Simulation summary

[r²SCAN] 2H-WSe2 (space group #194), N(Se)–H(i) pair, 2H polytype, at the measured lattice, charge 0, atom: Se with 3 W at 2.52 to 2.54 Å, 3.2 Å from the defect: Se Bader charge q (ground state) = -0.56 e, change in Se Bader charge relative to the perfect crystal = -0.01 e